{"compound": "polar o-HfO2 with 6.25% of the cations replaced by Y and 1.56% of the O sites left vacant as compensation", "system": "(111) film, -2% biaxial strain, Hf30Y2O63 SQS cell, homogeneous polarization switching via the tetragonal phase", "method": "r²SCAN+rVV10", "volume per cation at the transition state [Å^3]": 33.15, "computed band gap (at the transition state) [eV]": 4.28}
{"compound": "one Se atom on free-standing graphene with a 21.8° tilt boundary of pentagons and heptagons", "method": "transition-state theory on rev-vdW-DF2 on r²SCAN+rVV10 geometries", "remark": "not checked against measurements; bonds of the sheet break open; the atom probably desorbs more easily than it passes; rough, by a factor of ten or more; no tunnelling", "decimal logarithm of the 25 °C crossing rate in s⁻¹ over the through-sheet barrier from the as-landed state": -100.7, "decimal logarithm of the 400 °C crossing rate in s⁻¹ over the through-sheet barrier from the as-landed state": -38.0}
{"compound": "H-covered Si(110) surface, apart from the reacting sites", "system": "reaction AlCl3(g) → AlCl2* + Cl* (dissociative adsorption) at two bonded surface atoms (bare Si and bare Si), 1.25 nm² surface cell", "method": "HSE06-D3(BJ)//r²SCAN+rVV10 with a CCSD(T) cluster correction", "remark": "r2SCAN+rVV10 missed its lab check on barriers; a higher saddle may lie on the way; the saddle covers only a later part of the step; the saddle covers only part of the step", "reverse barrier height Eb,rev [eV]": 0.04}
{"compound": "clean (0001)-oriented α-Al2O3 surface", "system": "surface Al atom (bonded to 3 O and H; 0.4 Å above the adsorbate-free surface's top heavy atom) beside intact adsorbed SiH3Cl, θ = 0.73 nm⁻²", "method": "r²SCAN on r²SCAN+rVV10 geometries", "remark": "partly dissociated, with a bond stretched by over 18%; at best metastable, as a reacted form is lower; a bond of the surface opens", "Q_Bader of Al (ground state) [e]": 2.45, "net Bader charge of the core-ionized aluminum atom, core-hole charge included [e]": 2.83}
{"compound": "amorphous Ga-Zn mixed oxide with a molar Ga-to-Zn ratio of 1:1", "system": "O atom (neighbours Ga at 1.84 Å (which has 3 O), Ga at 1.90 Å (4 O), Zn at 1.96 Å (4 O); 2.84 Å from the defect) at an O vacancy holding one H (charge +1; as H on metal; the missing O was bonded to 1 Ga and 3 Zn; nearest metals Ga at 1.9 Å, Zn at 2.1 Å, Zn at 2.7 Å, Ga at 2.8 Å and Zn at 3.1 Å)", "method": "HSE06 ΔSCF on r²SCAN geometries", "remark": "not checked against measurements; a learned potential made the glass; without the cell's charged background, about 0.2 eV higher per unit of positive charge", "O 1s core-level binding energy shift relative to the O average in the defect-free film [eV]": 0.19}
{"compound": "wurtzite GaN", "space_group": "P63mc", "system": "In on Ga's site next to a vacancy of Ga, net spin 1 μB at charge -2 and 0 μB at charge -3", "method": "HSE06 hybrid DFT", "remark": "such barriers missed their lab check, and real ones can be far lower", "classical electron capture barrier at charge -2 from the configuration coordinate diagram [eV]": 0.05, "non-radiative electron-capture barrier by Marcus theory, starting from charge state -2 [eV]": 0.07, "nonradiative hole capture barrier in the Marcus approximation, charge state -3 before capture [eV]": 1.25}
{"compound": "single Au adatom on β-Si3N4(10-10) with 4.5 NH2 and 4.5 NH per nm²", "system": "unreacted with the surface", "method": "rev-vdW-DF2", "remark": "the same calculation in r2SCAN+rVV10 missed its lab check; may include a change of the surface itself", "−E_ads, relative to the free atom (positive for stable adsorption) [eV]": 1.16}
{"compound": "reaction 22/7 Mo5Si3(s) + Mo(C6H6)2(g) → 33/7 MoSi2(s) + 12 MoC(s) + 6 H2(g)", "method": "RPBE//rev-vdW-DF2", "remark": "this method missed its lab check, putting depositions too far uphill", "electronic energy change of the reaction, ΔE [eV]": 0.17, "ΔG at 200 °C with each gas at 1 bar [eV]": -3.50, "ΔG at 300 °C with each gas at 1 bar [eV]": -3.94, "ΔG at 400 °C with each gas at 1 bar [eV]": -4.40}